Computed values

Cu4O5S (I-4, No. 82) by r²SCAN+D4 -> magnetic moment 0.00 μB per atom